DFT results

HSE06-D3(BJ)//r2SCAN+rVV10 run on amorphous Si₂N₂O with NH₂, OH and NH surface densities of 1.7, 3.4 and 3.4 nm⁻², respectively, etch step (*NH)2(*O)Si(OH) + HF(g) + NH3(g) → (*NH)2(*O)SiF + H2O(g) + NH3(g) (HF replacing OH, with NH3 as the proton's relay), at the Si atom initially bonded to two O (1.62, 1.66 Å) and two N (1.70, 1.73 Å), 1.62 Å bond cleaved, 1.18 nm² surface cell (remark: its edge-sharing tetrahedra may be unusually reactive; one patch of a glass that a learned potential made; one site of one small amorphous model; the surface is metastable, as it has a lower form) finished: computed gap of the thin slab with its surface states (after the step, with any gaseous product gone) = 5.19 eV, highest occupied level of the slab (after the step, with any gaseous product gone, relative to vacuum) = -6.20 eV, lowest unoccupied level of the slab (after the step, with any gaseous product gone, relative to vacuum) = -1.01 eV
HSE06-D3(BJ)//r2SCAN+rVV10 run on Si(100)-(2×1), with one H on each dimer atom, etch step (*Si)2(*SiH)SiH + HCl(g) → (*Si)(*SiH)SiHCl + *SiH (HCl breaking the Si-Si back bond; biaxially strained by +2%), 1.23 nm² cell (remark: its k-points omit Γ, so the gap may be too wide) finished: computed gap of the thin slab with its surface states (before the step) = 2.08 eV, highest occupied level of the slab (before the step, relative to vacuum) = -5.67 eV, lowest unoccupied level of the slab (before the step, relative to vacuum) = -3.59 eV, computed gap of the thin slab with its surface states (at the transition state) = 2.02 eV, computed gap of the thin slab with its surface states (with the products adsorbed) = 2.18 eV
HSE06-D3(BJ)//r2SCAN+rVV10 run on (0001) face of alpha-quartz SiO₂ bearing 9.7 geminal silanols per square nanometer, etch step (*O)SiF3 + HCl(g) + NH3(g) → *OH + NH3(g) + SiClF3(g) (HCl breaking the last Si-O back bond, with NH3 as the proton's relay; once the site has reacted with 1 HF), cell area 1.44 nm² finished: computed gap of the thin slab with its surface states (before the step) = 7.45 eV, highest occupied level of the slab (before the step, relative to vacuum) = -9.12 eV, lowest unoccupied level of the slab (before the step, relative to vacuum) = -1.67 eV, computed gap of the thin slab with its surface states (after the step, with any gaseous product gone) = 7.42 eV, highest occupied level of the slab (after the step, with any gaseous product gone, relative to vacuum) = -9.06 eV, lowest unoccupied level of the slab (after the step, with any gaseous product gone, relative to vacuum) = -1.64 eV
HSE06-D3(BJ)//r2SCAN+rVV10 run on hydrogen-terminated 4H-SiC(0001̄) surface, neutral S atom on C's site, cell area 0.98 nm² (remark: includes a rearrangement of the surface; its k-points omit Γ, so the gap may be too wide) finished: computed gap of the thin slab with its surface states (with S in the third atomic layer) = 1.34 eV, highest occupied level of the slab (with S in the third atomic layer, relative to vacuum) = -1.83 eV, lowest unoccupied level of the slab (with S in the third atomic layer, relative to vacuum) = -0.49 eV, computed gap of the thin slab with its surface states (with S in the fifth atomic layer) = 1.01 eV, highest occupied level of the slab (with S in the fifth atomic layer, relative to vacuum) = -1.70 eV, lowest unoccupied level of the slab (with S in the fifth atomic layer, relative to vacuum) = -0.69 eV
HSE06-D3(BJ)//r2SCAN+rVV10 run on adsorbate-free MgO(100), etch step SOCl2(g) → Cl (on 1 Mg) + SOCl (on 2 Mg and 1 O) (SOCl2 breaking its S-Cl bond), cell area 1.41 nm² finished: computed gap of the thin slab with its surface states (before the step) = 4.87 eV, highest occupied level of the slab (before the step, relative to vacuum) = -6.11 eV, lowest unoccupied level of the slab (before the step, relative to vacuum) = -1.24 eV, computed gap of the thin slab with its surface states (at the transition state) = 2.77 eV, computed gap of the thin slab with its surface states (with the products adsorbed) = 3.39 eV
HSE06-D3(BJ)//r2SCAN+rVV10 run on bare amorphous InGaZnO4, reaction BCl3 → BCl2* + Cl* (dissociative adsorption), 1.16 nm² cell (remark: one patch of a glass that a learned potential made) finished: computed gap of the thin slab with its surface states (before the step) = 2.99 eV, highest occupied level of the slab (before the step, relative to vacuum) = -8.02 eV, lowest unoccupied level of the slab (before the step, relative to vacuum) = -5.03 eV, computed gap of the thin slab with its surface states (with the products adsorbed) = 2.84 eV
HSE06-D3(BJ)//r2SCAN+rVV10 run on H-covered 4H-SiC(000-1), neutral P atom on C's site, 0.98 nm² cell (remark: its k-points omit Γ, so the gap may be too wide) finished: computed gap of the thin slab with its surface states (with P in the top atomic layer) = 1.71 eV, highest occupied level of the slab (with P in the top atomic layer, relative to vacuum) = -3.38 eV, lowest unoccupied level of the slab (with P in the top atomic layer, relative to vacuum) = -1.66 eV, computed gap of the thin slab with its surface states (with P in the top atomic layer, without that site's H) = 3.69 eV, highest occupied level of the slab (with P in the top atomic layer, without that site's H, relative to vacuum) = -4.87 eV, lowest unoccupied level of the slab (with P in the top atomic layer, without that site's H, relative to vacuum) = -1.18 eV
HSE06-D3(BJ)//r2SCAN+rVV10 run on H-covered Si₀.₅Ge₀.₅(100) surface (2×1, 1 H on each dimer atom), etch step (*Ge)2(*SiH)GeH + Br(g) → (*Ge)2(*SiH)Ge• + HBr(g) (Br• taking H), cell area 1.22 nm² (remark: its k-points omit Γ, so the gap may be too wide; one random arrangement of the alloy) finished: computed gap of the thin slab with its surface states (before the step) = 2.07 eV, highest occupied level of the slab (before the step, relative to vacuum) = -5.27 eV, lowest unoccupied level of the slab (before the step, relative to vacuum) = -3.20 eV, computed gap of the thin slab with its surface states (after the step, with any gaseous product gone) = 1.23 eV, highest occupied level of the slab (after the step, with any gaseous product gone, relative to vacuum) = -5.14 eV, lowest unoccupied level of the slab (after the step, with any gaseous product gone, relative to vacuum) = -3.91 eV
HSE06-D3(BJ)//r2SCAN+rVV10 run on hydrogen-terminated germanium (111) with one Ge-H bond per top-layer atom, etch step (*Ge)3GeH + H2O(g) + H2O(g) → (*Ge)3Ge(OH) + H2(g) + H2O(g) (H2O replacing H, with a second H2O as the proton's relay), cell area 1.25 nm² (remark: its k-points omit Γ, so the gap may be too wide) finished: computed gap of the thin slab with its surface states (before the step) = 1.82 eV, highest occupied level of the slab (before the step, relative to vacuum) = -4.88 eV, lowest unoccupied level of the slab (before the step, relative to vacuum) = -3.06 eV, computed gap of the thin slab with its surface states (at the transition state) = 1.78 eV, computed gap of the thin slab with its surface states (after the step, with any gaseous product gone) = 1.82 eV, highest occupied level of the slab (after the step, with any gaseous product gone, relative to vacuum) = -4.94 eV
HSE06-D3(BJ)//r2SCAN+rVV10 run on F-terminated 4H-SiC(0001) (one F per surface Si atom), etch step (*C)3SiF + HF(g) → (*C)2SiF2 + *CH (HF breaking the Si-C back bond), cell area 0.98 nm² (remark: on the hexagonally stacked one of this polytype's two terraces) finished: computed gap of the thin slab with its surface states (before the step) = 3.38 eV, highest occupied level of the slab (before the step, relative to vacuum) = -9.10 eV, lowest unoccupied level of the slab (before the step, relative to vacuum) = -5.72 eV, computed gap of the thin slab with its surface states (at the transition state) = 3.35 eV, computed gap of the thin slab with its surface states (with the products adsorbed) = 3.33 eV
HSE06-D3(BJ)//r2SCAN+rVV10 run on H-covered AlN(0001)-2×2 with N adatoms, neutral In atom on Al's site, cell area 1.00 nm² (remark: its k-points omit Γ, so the gap may be too wide) finished: computed gap of the thin slab with its surface states (with In in the top atomic layer (a covered site)) = 4.94 eV, highest occupied level of the slab (with In in the top atomic layer (a covered site), relative to vacuum) = -6.71 eV, lowest unoccupied level of the slab (with In in the top atomic layer (a covered site), relative to vacuum) = -1.77 eV, computed gap of the thin slab with its surface states (with In in the top atomic layer (a site that bears an adatom)) = 4.29 eV, highest occupied level of the slab (with In in the top atomic layer (a site that bears an adatom), relative to vacuum) = -6.54 eV, lowest unoccupied level of the slab (with In in the top atomic layer (a site that bears an adatom), relative to vacuum) = -2.24 eV
r2SCAN+rVV10 run on fluorinated monoclinic ZrO2(-111), with 18.0 F per nm², etch step HCl(g) → Cl (on 1 Zr) + H (on 1 O) (HCl splitting its H-Cl bond, starting over Zr and O), cell area 1.33 nm² (remark: the surface is metastable, as it has a lower form) finished: computed gap of the thin slab with its surface states (before the step) = 4.71 eV, computed gap of the thin slab with its surface states (with the products adsorbed) = 3.75 eV